intermetallic AcAl$_2$ [P6$_3$/mmc] by r2SCAN -> average volume per atom 24 Å³/atom
intermetallic Ac$_2$Cu [P-3m1] by r2SCAN -> average volume per atom 36 Å³/atom
uranium technetium carbide (UTc$_3$C) [Pm-3m] by PBEsol -> average volume per atom 14 Å³/atom
rocksaline MgWN$_2$ by r2SCAN+rVV10 -> average volume per atom 10 Å³/atom
lithium rhodium beryllium silicide (LiRh$_6$Be$_3$Si) [P-6m2] by r2SCAN -> average volume per atom 13 Å³/atom
cesium sodium lithium chloride (CsNaLi$_3$Cl$_5$) [Pm] by r2SCAN -> average volume per atom 25 Å³/atom
lithium platinum hydride (LiPtH$_2$) [P4/mmm] by PBEsol -> average volume per atom 9 Å³/atom
NbRuH6 [Fm-3m] by PBE -> average volume per atom 11 Å³/atom
MoO2Cl2 [Cc] by r2SCAN+D4 -> average volume per atom 21 Å³/atom
nickel antimonide (NiSb$_3$) [Im-3] by r2SCAN -> average volume per atom 24 Å³/atom
strontium tantalum copper phosphide (Sr$_2$TaCu$_3$P$_4$) [P4$_2$/mcm] by r2SCAN -> average volume per atom 19 Å³/atom
gallium tin arsenide (Ga$_2$SnAs$_2$) [Imm2] by r2SCAN -> average volume per atom 25 Å³/atom
Na2BaMgBi2 [Pmc21] by r2SCAN+rVV10 -> average volume per atom 32 Å³/atom
CsSb(CO3)F2 [P1] by r2SCAN -> average volume per atom 19 Å³/atom
yttrium tin phosphide (YSnP$_2$) [P4/mmm] by r2SCAN -> average volume per atom 23 Å³/atom
cesium yttrium zinc telluride (CsY$_3$Zn$_4$Te$_2$) [P-6m2] by r2SCAN -> average volume per atom 28 Å³/atom
titanium vanadium germanide (TiVGe) [I4/mmm] by r2SCAN -> average volume per atom 15 Å³/atom
dysprosium metaborate [C2, monoclinic] by r2SCAN -> average volume per atom 12 Å³/atom
scandium zirconium silicide (Sc$_5$Zr$_5$Si$_6$) [Amm2] by r2SCAN -> average volume per atom 19 Å³/atom
AgGeBSe4 [Pc] by r2SCAN+rVV10 -> average volume per atom 23 Å³/atom
Sc2SnTe [P-6m2] by r2SCAN -> average volume per atom 26 Å³/atom
Y$_2$GeI$_2$ [R-3m] by vdW-DF3-opt2 -> average volume per atom 32 Å³/atom
YAsTe$_4$ [P4mm] by r2SCAN+D4 -> average volume per atom 29 Å³/atom
Dy₃CuSnSe₇ [P6₃, No. 173] by r2SCAN -> average volume per atom 24 Å³/atom